r2SCAN predicts that (111) cleavage through a layer of substitutional Ga on Si sites in silicon [Fd-3m] (1.95 Ga atoms/nm² (1 per 4 primitive surface cells), charge-neutral supercell, cleaved between atomic layers 2.36 Å apart) (remark: on a k-mesh that may miss the band edges) has a calculated energy gap E<sub>g</sub> with the separation across the cleavage plane rigidly increased by 0.25 Å of 0.00 eV, a calculated energy gap E<sub>g</sub> with the separation across the cleavage plane rigidly increased by 0.45 Å of 0.00 eV, a calculated energy gap E<sub>g</sub> with the separation across the cleavage plane rigidly increased by 0.6 Å of 0.00 eV, a calculated energy gap E<sub>g</sub> with the separation across the cleavage plane rigidly increased by 0.65 Å of 0.00 eV, a calculated energy gap E<sub>g</sub> with the separation across the cleavage plane rigidly increased by 0.9 Å of 0.00 eV and a calculated energy gap E<sub>g</sub> with the separation across the cleavage plane rigidly increased by 1.4 Å of 0.00 eV.
HSE06 on r2SCAN geometries gives Ge [Fd-3m] (under a constant hydrostatic pressure of 8 GPa, in shear on (111) along [11-2], other stresses relaxed, stress and strain counted from the hydrostatic state) (remark: on a coarse k-mesh that may miss the band edges) an E<sub>g</sub> at the highest stress reached with r2SCAN of 0.00 eV.
r2SCAN predicts that an ordered alloy with gallium at a site fraction x = 1/8 on the aluminum sublattice of aluminum nitride [P6<sub>3</sub>mc] (wurtzite phase, neutral Al<sub>7</sub>GaN<sub>8</sub> cell with P3m1 symmetry, sheared on the (10-10) plane in the [-12-10] direction, all other stresses relaxed to zero) (remark: on a k-mesh that may miss the band edges) has a calculated bandgap E<sub>g</sub> under 17.5% shear deformation (lowest empty minus highest filled level, zero when the guest atom adds free electrons or holes) of 3.87 eV, a calculated bandgap E<sub>g</sub> under 21% shear deformation (lowest empty minus highest filled level, zero when the guest atom adds free electrons or holes) of 3.70 eV, a calculated bandgap E<sub>g</sub> under 24.5% shear deformation (lowest empty minus highest filled level, zero when the guest atom adds free electrons or holes) of 3.53 eV, a calculated bandgap E<sub>g</sub> under 26.2% shear deformation (lowest empty minus highest filled level, zero when the guest atom adds free electrons or holes) of 3.43 eV and a calculated bandgap E<sub>g</sub> under 28% shear deformation (lowest empty minus highest filled level, zero when the guest atom adds free electrons or holes) of 3.34 eV.
HSE06 gives the (103) twin boundary in monoclinic HfO<sub>2</sub> (remark: from thin grains and few k-points, so it can be tenths of an eV off; the two grains' band edges are offset, which narrows the gap; a lower structure may exist; may depend on the cell's size) a calculated band-gap energy of 5.70 eV, an E<sub>HO</sub> − E<sub>VBM</sub>(bulk) of 0.12 eV and a lowest unoccupied level relative to the bulk conduction band minimum of 0.14 eV.
HSE06 on r2SCAN geometries gives gallium oxide [C2/m] (β-Ga2O3 structure, b < c < a, β = 104°, (100)[010] shear, other stress components relaxed) (remark: past the first instability in r2SCAN; on a coarse k-mesh that may miss the band edges) an E<sub>g</sub> at the highest stress reached with r2SCAN of 3.68 eV.